Simulation summary

Compound	Theory	N(E) within ~0.2 eV of E_F [states/eV per atom]	Average v_F [10⁵ m/s]
face-centered cubic Al	r²SCAN	0.366	14.92